{"compound": "[CuBr2]⁻(aq)", "system": "linear complex, total spin 0", "method": "ωB97M-V/SMD//B3LYP-D4 with no outer waters", "WBI of the Cu-Br bond": 0.35}